Calculated properties

Calculations on a vacancy of Hf in HfSiO4 in I41/amd (charge +2, spin 1, about C2 symmetry, nucleus: Hf with 8 O at 2.04 to 2.39 Å, 2.34 Å from the atom with the most spin, mean of 2 alike) with HSE06 (remark: the state is in doubt; the isotropic part lacks core polarization) yield a smallest-magnitude principal value of the ¹⁷⁷Hf hyperfine tensor of -5.98 MHz, a ¹⁷⁷Hf HFC principal value Aii (second largest in magnitude) of -6.15 MHz and a hafnium-177 hyperfine interaction tensor eigenvalue farthest from zero of -6.87 MHz. Calculations on a vacancy of O in monoclinic HfO2 in P21/c (charge -1, spin 1/2, on the O site with 4 Hf at a mean 2.20 Å, about C1 symmetry, nucleus: Hf with 6 O at 2.05 to 2.25 Å, 3.39 Å from the atom with the most spin) with HSE06 (remark: hardly checked against measurements for such a metal; the orbital term is left out, and may be large; the isotropic part lacks core polarization) yield a smallest-magnitude principal value of the ¹⁷⁷Hf hyperfine tensor of 43.9 MHz, a ¹⁷⁷Hf HFC principal value Aii (second largest in magnitude) of 45.6 MHz and a hafnium-177 hyperfine interaction tensor eigenvalue farthest from zero of 58.1 MHz. Calculations on Si replacing Hf in ordered Hf0.5Zr0.5O2 in Pc, no. 7 (polar orthorhombic phase, Hf and Zr in alternate (001) planes, charge +1, spin 1/2, about C1 symmetry, nucleus: Hf with 7 O at 2.08 to 2.22 Å, 3.49 Å from the atom with the most spin) with HSE06 (remark: the isotropic part lacks core polarization) yield a smallest-magnitude principal value of the ¹⁷⁷Hf hyperfine tensor of -7.94 MHz, a ¹⁷⁷Hf HFC principal value Aii (second largest in magnitude) of -8.42 MHz and a hafnium-177 hyperfine interaction tensor eigenvalue farthest from zero of -8.81 MHz.